First-principles data

## gaseous Co(acac)(C4H6), C4H6: butadiene, acac: acetylacetonato
ωB97M-V//PBE0-D3(BJ) results
remark: spin-contaminated; a ground state's spin is unsure
energy of the singlet relative to the triplet: 47.1 kJ/mol